DFT results

Within DD-RSH-CAM, Fe replacing C (Fe_C) in 3C-SiC [F-43m] (remark: a further charge may be stable; this method missed its lab check) is found to have a highest stable charge state of 3 e and a lowest value of q among the stable charge states of 0.00 e. An O atom (bonded to 1 In, 1 Ga and 2 Zn; 3.78 Å from the defect) at an O vacancy holding one H (charge -1; as H on metal; the missing O was bonded to 1 In, 1 Ga and 2 Zn; nearest metals Ga at 1.7 Å, Zn at 1.9 Å, In at 2.4 Å, Zn at 2.5 Å and Ga at 3.5 Å) in amorphous phase of InGaZnO4 (3 K/ps quench) was studied in LAK on r2SCAN geometries (remark: such values missed their lab check; a learned potential made the glass; it may ionize in a larger cell; metals trap two of the electrons, and in HSE06 such forms are almost never as stable as charge +1), where its ¹⁷O quadrupolar coupling constant C_Q equals 2.36 MHz. a free-standing (100) film of 2 cation layers cut from polar orthorhombic (Pca21) ZrO2 (polar axis c, with 2 H2O taken up on each face per 26 Å² cell) was studied in one-shot HSE06 on r2SCAN+rVV10 orbitals and geometries (remark: not checked against measurements; sensitive to the arrangement of H; the k-mesh can miss a band edge), where its bulk-referenced electron affinity (average of the two surfaces) equals 1.28 eV. SiO2 [P3_121] (alpha-quartz lattice, isotropic in-plane tensile strain on (10-10), stress-free in the perpendicular direction) was studied in PBEsol, where its in-plane Cauchy stress (σ_1 + σ_2)/2 under 0.8% biaxial strain equals 0.67 GPa, its in-plane Cauchy stress (σ_1 + σ_2)/2 under 2% biaxial strain equals 1.72 GPa, its in-plane Cauchy stress (σ_1 + σ_2)/2 under 3% biaxial strain equals 2.63 GPa, its in-plane Cauchy stress (σ_1 + σ_2)/2 under 4% biaxial strain equals 3.64 GPa, its in-plane Cauchy stress (σ_1 + σ_2)/2 under 4.5% biaxial strain equals 4.22 GPa and its in-plane Cauchy stress (σ_1 + σ_2)/2 under 5% biaxial strain equals 4.95 GPa. MoO adsorbed on the silicon-terminated (112) face of tetragonal MoSi2 already carrying 16.9 silicon adatoms per square nanometer (A = 1.24 nm²) was studied in rev-vdW-DF2 (remark: this method missed its lab check on clean surfaces; the surface itself rearranges; the layer rearranges into a lower form than its reference; the layer has a lower arrangement that the search missed), where its formation energy, ΔE_form, using solid Mo, H2O gas and H2 gas as references equals -0.32 eV and its change in E_ads with respect to the pristine surface (positive = less strongly bound) equals 0.31 eV. Within r2SCAN+rVV10, the reaction Si-Si + HCl → Si-Cl + H-Si of one molecule with one Si-Si bond in non-crystalline SiC hydrogenated to 42 at.% H (cell formula Si40C44H60) (at one 2.49 Å bond picked for a low product, with the attacked Si bonded to 1 H, 2 C and 1 Si, and the leaving Si to 3 C and 1 Si at angles of 98°, 107° and 135° to the bond, at the transition state) (remark: the glass is a bond-switching model; the highest of 3 saddles) is found to have an atoms-in-molecules (AIM) charge on the Si undergoing attack of 2.07 e, a leaving Si Bader charge of 2.10 e, a QTAIM charge of the molecule's Cl atom of -0.47 e and a q_Bader(transferred H) of 0.07 e. Within BEEF-vdW on rev-vdW-DF2 geometries, an ordered monolayer of the carboxylic acid C12H24O3 (R-COOH → RCOO* + ½ H2, R = 11-hydroxyundecyl) on pristine Mo(110) (coverage 4.77 molecules nm⁻², 1 per surface cell) (remark: not checked against measurements; a carboxylate has bent over, and binds through its carbon too) is found to have an energy change per molecule on reaction of the gas with the uncoated surface (negative if energy is released) of -2.38 eV. An In atom (neighbours O at 2.05, 2.13, 2.26, 2.28 and 2.40 Å; H at 1.83 Å; nearest metal Ga at 3.05 Å; 1.83 Å from the defect) at an O vacancy holding one H (charge +1; as H on metal; the missing O was bonded to 3 In and 1 Zn; nearest metals In at 1.9 Å, In at 2.2 Å, In at 2.3 Å, Ga at 3.5 Å and Zn at 3.5 Å) in amorphous multicomponent oxide with In, Ga and Zn cations in a mole ratio of 2:1:1 was studied in HSE06 on r2SCAN geometries (remark: such values missed their lab check, which had only other elements; a learned potential made the glass; includes a lasting rearrangement of the glass), where its ¹¹⁵In NQCC (C_Q) equals -299 MHz and its electric field gradient asymmetry parameter equals 0.84. The reaction Ru(chd)(CO)3 → C9H7O3Ru* + H* (by C-H scission, with the H going to the surface's N; Ru(chd)(CO)3 = tricarbonyl(1,3-cyclohexadiene)ruthenium) on TiN(100) (clean surface) (supercell area of 1.16 nm²) was studied in rev-vdW-DF2//r2SCAN+rVV10 (remark: not checked against measurements), where its final-state energy with products adsorbed, relative to reactants at infinite separation equals -0.01 eV. Within ωB97M-V//ωB97X-D3(BJ), gaseous Ru(EtCp)(CO)2⁻ (anion of: dicarbonyl(ethylcyclopentadienyl)ruthenium) is found to have a spin multiplicity of the ground state of 1. Within LAK ΔSCF on r2SCAN geometries, an O atom (bonded to 2 Hf at 2.08 to 2.18 Å and 2 W at 2.18 to 2.22 Å; 1.7 Å into the monoclinic HfO2(010) from the electrode's outer plane) in a stack of monoclinic HfO2(010) between W(110) electrodes (remark: atoms' shifts narrowly missed their lab check; one small model of the interface; the oxide's binding energies are probably too high) is found to have an O 1s CEBE (zero at E_F, scale calibrated to one measured line) of 531.15 eV. bulk GaN (P63mc) in which beryllium occupies 6.25% of the gallium positions (impurity density 2.7×10²¹ cm⁻³) (neutral dopants in a periodic supercell, undoped r2SCAN lattice parameters, without SOC) was studied in r2SCAN (remark: not checked against measurements), where its hole–dopant scattering potential (rms matrix element × cell volume) for states 0.61 Å⁻¹ apart and 0.17 eV from the band edge equals 20 eV Å³. COH_ads → CO_ads + H_ads on silicon-terminated tetragonal WSi2(112) was studied in harmonic transition-state theory on r2SCAN+rVV10//rev-vdW-DF2 (remark: the same calculation in rev-vdW-DF2 missed its lab check on barriers; a lower minimum than the products' lies just after the saddle), where its log10(k_rev/s⁻¹) at 300 °C, per site at unit coverages equals 0.9. Within PBEsol on HSE06 geometries, a H–B defect pair (H_i–B_Si) in sinoite (Si2N2O) (charge -1, spin 1/2, about C1 symmetry, nucleus: O with 1 B at 1.48 Å and 1 Si at 1.60 Å, 2.29 Å from the atom with the most spin) (remark: this charge is never the stable one) is found to have an isotropic ¹⁷O hyperfine constant A_iso of -20.4 MHz, an anisotropic ¹⁷O hyperfine coupling constant b (A∥ = a + 2b) of -7.80 MHz, an e²qQ/h for ¹⁷O of -6.19 MHz and a ∫(ρ↑ − ρ↓) dV over the atom's Voronoi cell of 0.044 electrons. Within B2GP-PLYP-D3(BJ)//ωB97X-D3(BJ), the reaction WH2F(g) → WH2(g) + F(g) (remark: not checked against measurements) is found to have a BDE(0 K) of 5.85 eV. Within r2SCAN, N on Si's site next to interstitial N in diamond cubic Si [Fd-3m] (in its lowest form at each charge) is found to have a defect relaxation volume for q = 0 of -19.8 Å³, a biaxial strain coefficient of the defect formation energy ((001) plane, tensile positive), lowest value over all orientations, charge state 0 of -1 meV/%, a (dE_f/dε_∥)_max over orientations, (001) biaxial strain, tension positive, q = 0 of 228 meV/%, a dE_f/dε for uniaxial stress ∥ [110] (ε > 0 in tension, q = 0, min. over orientations) of -28 meV/% and a strain sensitivity of the defect formation energy under [110] uniaxial tensile stress, signed maximum over orientations (q = 0) of 133 meV/%. Within optB88-vdW//r2SCAN+rVV10, the reaction [C5H9O2]* + HfCp(NMe2)3 → NMe2* + [C5H9O2]Hf(C5H5)(NMe2)2* (HfCp(NMe2)3 = (cyclopentadienyl)tris(dimethylamido)hafnium) at a full inhibitor layer of pivalic acid (bound by tBuCOOH → C5H9O2* + ½ H2; 3.4 per nm²), less one molecule per cell, on bare Cu(111) surface (supercell area of 1.48 nm²) (remark: not checked against measurements; a product has no bond to the surface, and might desorb) is found to have a final-state energy with products adsorbed, relative to reactants at infinite separation of -1.33 eV. Within r2SCAN+rVV10, charge-compensated La-doped tetragonal HfO2 (P42/nmc) with La on 12.5% of cation sites and vacancies on 3.12% of O sites (stress-free, Hf28La4O62 SQS supercell, one configuration) (remark: not checked against measurements; the tetragonal cell is distorted, and is tetragonal only on average; nearer to cubic than to tetragonal) is found to have a shortest lattice parameter of the pseudocubic cell of 5.133 Å, an intermediate pseudocubic lattice parameter of 5.137 Å and a longest pseudocubic axis of 5.191 Å. Within transition-state theory on optB88-vdW//r2SCAN+rVV10, MoCl5 adsorbed on bare WC(0001), ending in W (at a gas pressure of 10 Pa, in a 0.88 nm² simulation cell) (remark: not checked against measurements; a lower, reacted state exists; the adsorbed molecule has a nearly broken bond) is found to have a log10 θ_mol,eq (fractional, non-reactive) at 250 °C of 0.0. Off-center N on Mo's site in Al8Mo3 [C2/m] (the 2a Mo site, cell with β = 101°) was studied in r2SCAN + defect scattering theory (remark: not checked against measurements; only the initial slope, as a whole at.% may add far less; may not be converged with the cell's size; a host atom left its site as it relaxed), where its direction-averaged residual resistivity per atomic percent in the dilute limit equals 2400 μΩ cm per at.%, its Δρ_0,a/c in the dilute limit equals 2010 μΩ cm per at.%, its b-axis residual resistivity per atomic percent in the dilute limit equals 3680 μΩ cm per at.% and its c-axis residual resistivity per atomic percent in the dilute limit equals 1720 μΩ cm per at.%. Within HSE06+rVV10 on r2SCAN+rVV10 geometries, single Au atom on freestanding monolayer 1H-MoSe2 with a V_Mo defect (remark: not checked against measurements; leaving the opening costs more) is found to have a through-plane migration barrier across the sheet from the landing site of 0.01 eV. Within r2SCAN on r2SCAN+rVV10 geometries, an O atom (bonded to Al and 2 Ru of the surface; one of 3 alike) of reacted O3 (split into 3 × O (on Al and Ru)) on pristine RuAl (110) facet (1.00 nm⁻² coverage) (remark: other products may be lower) is found to have a Bader charge on O in the ground state of -1.16 e, a Bader charge of O with the core hole (hole charge included) of -0.80 e, a Bader electrons gained by the adsorbate upon core-hole creation (overestimates the charge transfer) of 0.65 and an initial-state ΔBE(O 1s) range across like atoms (max − min) of 0.20 eV. the gas-phase proton-transfer reaction HfI4 + HCl → HfClI3 + HI was studied in ωB97M-V//ωB97X-D3(BJ) (remark: this method missed its lab check on transition metals' reaction enthalpies), where its enthalpy of reaction at 298 K equals -18.5 kJ mol⁻¹, its Gibbs free energy of the products relative to the reactants at 100 °C and 1 bar equals -25.6 kJ mol⁻¹, its Gibbs free energy of the products relative to the reactants at 200 °C and 1 bar equals -27.7 kJ mol⁻¹, its Gibbs free energy of the products relative to the reactants at 300 °C and 1 bar equals -29.9 kJ mol⁻¹ and its Gibbs free energy of the products relative to the reactants at 400 °C and 1 bar equals -32.1 kJ mol⁻¹. Within rev-vdW-DF2, an ordered monolayer of the alcohol C8H18O (R-OH → RO* + H*, R = octyl, H* on a surface anion) on bare monoclinic HfO2(-111) (2.29 molecules per nm², 1 per cell) is found to have a count of tail torsion angles in the gauche state of 0 per cell, a number of adsorbate–surface bonds averaged over the molecules of 1 per molecule and a molecule–substrate bond length d(O–Hf) of 2.04 Å. the gas-phase reaction MoO2Br2 + HOSiH2OSiH2OH → MoO(OSiH2OSiH2OH)(OH)Br2 (second reactant: a molecular model of a pair of neighbouring silanols; surface modeled: silica) was studied in transition-state theory with Eckart tunneling on PBE0-D3(BJ)//ωB97X-D3(BJ) (remark: not checked against measurements; a proton relay through the neighboring OH wasn't searched, and can be far lower; another of the model's groups binds in the highest saddle, which may lie too low), where its decadic logarithm of the reaction rate constant in cm³ per molecule per second at 100 °C in the high-pressure limit equals -21.4, its decadic logarithm of the reaction rate constant in cm³ per molecule per second at 200 °C in the high-pressure limit equals -20.5, its decadic logarithm of the reaction rate constant in cm³ per molecule per second at 300 °C in the high-pressure limit equals -19.9 and its decadic logarithm of the reaction rate constant in cm³ per molecule per second at 400 °C in the high-pressure limit equals -19.4. splitting of CHCHO* into co-products HCO* and CH* on the (10-11) face of ruthenium was studied in r2SCAN+rVV10//rev-vdW-DF2 (remark: not checked against measurements), where its energy change of the surface reaction, each species adsorbed on its own equals -0.97 eV. Within r2SCAN, interstitially incorporated Li in amorphous AlN (defect charge +1, ensemble average over cells) (remark: not checked against measurements; a learned potential made the glass) is found to have a migration energy barrier to a distance of 10 Å, referenced to the lowest site of 1.99 eV. a free-standing α-PbO2-type (Pbcn) SnO2(100) slab with 4 cation layers (orientation given in the axes of a 4.7 × 5.7 × 5.2 Å cell, both faces clean) was studied in r2SCAN+rVV10 (remark: not checked against measurements), where its surface energy (mean of both faces) equals 2.15 J/m2, its energy above the bulk P42/mnm rutile phase equals 1044.2 meV per cation, its bulk transformation energy from rutile (P42/mnm) to the polymorph from which the slab was cut equals 41.3 meV per cation and its absolute difference in E_vac between the top and bottom surfaces equals 0.00 eV. An Ar interstitial (Ar_i) in rhombohedral BaTiO3 (each chemical potential set to the energy per atom of the pure element) was studied in HSE06 (remark: a lower state may be missing; the guest may have taken a host atom's site; not checked against measurements), where its energy of defect formation with the Fermi level at the gap centre equals 7.20 eV, its ground-state defect charge for E_F − E_V = E_g/2 equals 2 e, its formation energy at the VBM for charge state +3 equals 2.06 eV, its formation energy at the VBM for charge state +2 equals 2.92 eV and its formation energy at the VBM for charge state 0 equals 7.96 eV. an isolated neutral Al–W atom pair (lowest-energy spin-unrestricted solution found) was studied in scalar-relativistic r2SCAN, where its ⟨S²⟩ at 2 Å equals 8.86, its ⟨S²⟩ at 2.2 Å equals 8.99 and its ⟨S²⟩ at 2.4 Å equals 8.78. W [Im-3m] (tensile loading in the [210] direction, uniaxial stress state) was studied in r2SCAN (remark: this method missed its lab check), where its theoretical tensile strength, taken at the first true-stress peak equals 32.4 GPa and its ideal strength normalized by Young's modulus equals 0.075. the homogeneous gas-phase ligand metathesis MoCl4 + SiH3N(CH3)2 → Mo(N(CH3)2)Cl3 + SiH3Cl was studied in ωB97M-V//ωB97X-D3(BJ) (remark: not checked against measurements), where its activation enthalpy at 298 K relative to the separated reactants on the triplet surface equals -13.6 kJ mol⁻¹.